Calculated properties

| crystal | symmetry | case | theory | remark | result |
|---|---|---|---|---|---|
| CaGa4O7 | C2/c | -2% biaxial strain in the (001) plane | PBE+D3 | doubtful | orientationally averaged effective hole mass (harmonic average) 1.809 m0 |
| Sc3Ga2Al3N8 | Pm | - | r2SCAN | doubtful | orientationally averaged effective hole mass (harmonic average) 4.459 m0 |
| AlInO3 | R3c | +0.8% biaxial strain in the (0001) plane | AM05 | doubtful | orientationally averaged effective hole mass (harmonic average) 3.324 m0 |
| Na2TaNbO6 | Fm-3m | - | GLLB-SC | doubtful | orientationally averaged effective hole mass (harmonic average) 1.841 m0 |
| Ga5ScN6 | R3 | same cell size and shape as Ga5AlN6 | r2SCAN | - | orientationally averaged effective hole mass (harmonic average) 0.632 m0 |
| Pb4GeSeTe4 | R3m | +1.6% biaxial strain in the (0001) plane | PBEsol | - | orientationally averaged effective hole mass (harmonic average) 0.105 m0; ΔE vs. the undeformed cell 3.111 meV atom⁻¹; mean in-plane normal stress in the tension-positive convention 1.031 GPa |
| ScInO3 | R3c | - | RPBE | - | orientationally averaged effective hole mass (harmonic average) 1.740 m0 |
| TiNbNO3 | P21 | - | PBEsol | doubtful | orientationally averaged effective hole mass (harmonic average) 1.138 m0 |
| Li4ZrTiSi2O10 | P4mm | +2.4% biaxial strain in the (001) plane | RPBE | - | orientationally averaged effective hole mass (harmonic average) 1.562 m0 |
| GaB7N8 | Imm2 | - | LDA | - | orientationally averaged effective hole mass (harmonic average) 0.811 m0 |
| Li2TeO3 | Cc | biaxially strained by +1% in the (100) plane | PBE | doubtful | orientationally averaged effective hole mass (harmonic average) 2.425 m0 |
| HfZrTiSiO8 | P2 | +2% biaxial strain in the (100) plane | r2SCAN | doubtful | orientationally averaged effective hole mass (harmonic average) 2.861 m0 |
| SrSnHfZrO6 | R3m | biaxially strained by -1% in the (0001) plane | PBE | doubtful | orientationally averaged effective hole mass (harmonic average) 1.248 m0 |
| Mo2SSe2Te | P2_1/m | (001) biaxial strain, ε∥ = +2.4%, ε⊥ = 0 | vdW-DF-cx | - | orientationally averaged effective hole mass (harmonic average) 0.984 m0 |
| TaNbV2O10 | Pm | - | PBE | - | orientationally averaged effective hole mass (harmonic average) 2.693 m0 |
| ScCu3Se3 | R-3 | under 5 GPa | mBJ | - | orientationally averaged effective hole mass (harmonic average) 0.410 m0 |
| Ta2O5 | Pmmn | biaxially strained by +1% in the (100) plane | PBEsol | doubtful | orientationally averaged effective hole mass (harmonic average) 2.291 m0 |
| ScInGa2O6 | P-3m1 | - | mBJ | doubtful | orientationally averaged effective hole mass (harmonic average) 3.323 m0 |
| ScAl2B2N5 | R3m | - | r2SCAN | - | orientationally averaged effective hole mass (harmonic average) 0.742 m0 |
| SnSSe | - | sheet | PBE | - | orientationally averaged effective hole mass (harmonic average) 0.497 m0 |
| InAl2P3 | Cm | - | PBEsol | - | orientationally averaged effective hole mass (harmonic average) 0.368 m0 |
| Hf2ZrMoO8 | Amm2 | - | mBJ | - | orientationally averaged effective hole mass (harmonic average) 2.190 m0; maximum site-projected spin moment 1.782 μ_B |
| HfGeSi2O8 | P3m1 | - | r2SCAN+rVV10 | - | orientationally averaged effective hole mass (harmonic average) 1.979 m0 |
| ordered Zr0.8Hf0.2O2 | Immm | under 6 GPa | r2SCAN | doubtful | orientationally averaged effective hole mass (harmonic average) 0.707 m0 |